PBEsol gives Zr2Nb (Cmcm) (remark: doubtful) an electron-phonon coupling constant λ of 1.734 and an electrons' mean free path at 300 K of 1.114 nm. r2SCAN predicts that Hf<sub>2</sub>ZrVN<sub>2</sub> (Pm) (on the lattice of Hf2TiVN2) has an electron-phonon coupling constant λ of 0.327 and an electrons' mean free path at 300 K of 5.562 nm.